Simulation summary

crystal; symmetry; functional; atomic volume [A^3/atom]
monoclinic MgCd2Te3; Cc; LDA; 33